Calculated properties

[r2SCAN+rVV10] rubidium lithium vanadium sulfide RbLi2VS4 (space group Ama2, No. 40): E(VB) − E(VB−1) = 0.50 eV
[DFT-r2SCAN] Mg-Pd-Pt compound Mg2PdPt9 (space group P4/mmm, No. 123): Drude plasma frequency = 4.58 eV, √⟨v_F²⟩ = 3.77 ×10⁵ m/s, ρ_0λ product = 9.69 ×10⁻¹⁶ Ω m², ħω_p,min = 4.17 eV, largest intraband plasma frequency = 4.77 eV, ρλ product along the best axis = 9.08 ×10⁻¹⁶ Ω m²
[GW (G₀W₀@r2SCAN)] bismuth indium sulfide Bi3InS6 (space group R3m, No. 160): computed E_g (direct) = 1.53 eV, quasi-particle pole strength at the valence band top = 0.75, quasi-particle pole strength at the conduction band bottom = 0.79, computed band gap in the presence of spin-orbit coupling = 0.93 eV, computed direct band gap with SOC = 0.93 eV
[r2SCAN+rVV10 shifted to the HSE06 gap] cesium potassium beryllium bromide CsKBeBr4 (space group P21/m, No. 11): n(0) = 1.73, ε_∞ = 2.99, index of refraction at 589 nm = 1.76, double refraction at long wavelengths = 0.009, birefringence at 589 nm = 0.009, V_d = 40
[DFT-r2SCAN] ordered TiTe0.5Se0.5 (space group P21/c, No. 14): Ti 3d orbital occupancy per atom = 3.0, occupied Ti 3d band center relative to the Fermi level = -1.83 eV, Te 5s orbital occupancy per atom = 1.7, occupied Te 5s band center relative to the Fermi level = -12.34 eV, Te 5p orbital occupancy per atom = 4.6, occupied Te 5p band center relative to the Fermi level = -3.99 eV
[DFT-r2SCAN] Mg-Ir-Sn compound Mg2Ir2Sn (space group C2/c, No. 15): lightness (L*) = 74, CIE a* = 0.00, yellowness (b*) = 2, CIE 1976 a,b chroma = 2
[r2SCAN+rVV10] Ba3TeSe2 (space group Immm, No. 71): E(VB) − E(VB−1) = 0.00 eV
[DFT-r2SCAN] strontium tin oxide Sr4Sn3O10 (space group I4/mmm, No. 139): elastic stiffness constant C11 = 283 GPa, elastic stiffness constant C12 = 70.7 GPa, elastic stiffness constant C13 = 84.7 GPa, elastic stiffness constant C33 = 277 GPa, elastic stiffness constant C44 = 78.3 GPa, elastic stiffness constant C66 = 80.3 GPa
[DFT-r2SCAN] Nb-Rh-Cu compound NbRh2Cu (space group P4/mmm, No. 123): absorption cross section per unit volume of a small sphere in water from 400 to 700 nm = 6.3 μm²/μm³, absorption cross section per unit volume of a small sphere in water from 700 to 1350 nm = 2.0 μm²/μm³
[DFT-HSE06] TaOCl2 (space group C2/m, No. 12): computed E_g (direct) = 1.91 eV, computed band gap in the presence of spin-orbit coupling = 1.80 eV, computed direct band gap with SOC = 1.90 eV
[r2SCAN+U] Cd2Cr2O7 (space group P-1): Cd 4d orbital occupancy per atom = 9.9, normalized first moment of the occupied Cd 4d projected density of states about the VBM = -7.70 eV, Cr 3d orbital occupancy per atom = 3.9, normalized first moment of the occupied Cr 3d projected density of states about the VBM = -4.63 eV, O 2p orbital occupancy per atom = 4.9, normalized first moment of the occupied O 2p projected density of states about the VBM = -3.93 eV
[DFT-r2SCAN] In5Al (space group P4/mmm): energy width ΔE of the hyperbolic window = 0.00 eV, mean imaginary part of the interband dielectric function from 800 to 2500 nm = 73
[DFT-HSE06] K2AgYbCl6 (space group R-3m): computed energy band gap = 2.55 eV
[DFT-r2SCAN] manganese iron tin nitride MnFe2SnN (space group P4/mmm, No. 123): bare conduction-electron plasma energy E_p = 3.76 eV, minimum Drude plasma frequency over polarization directions = 3.45 eV, ħω of the lowest plasmon = 15.34 eV, total solar absorptance of an opaque surface = 46 %, luminous transmittance T_lum for a 10 nm thin film = 23 %, energy width ΔE of the hyperbolic window = 0.00 eV
[DFT-r2SCAN] TiMo5Si2 (space group P-4m2): interband ε_2 at 0.5 eV = 58, interband ε_2 at 0.75 eV = 51, interband ε_2 at 1 eV = 40, interband ε_2 at 1.25 eV = 40, interband ε_2 at 1.5 eV = 39, interband ε_2 at 2 eV = 35
[r2SCAN+U+rVV10] magnesium chromium fluoride MgCr2F12 (space group P-1, No. 2): in-plane m_e* = 10 m_0, m_e* (DOS) = 4.8 m_0, conduction band effective density of states N_c at 300 K = 2.6e+20 cm^-3, gap to the next-higher conduction band in the same spin channel = 0.02 eV, separation between E_c↑ and E_c↓ = 0.89 eV, effective mass (holes) = 12 m_0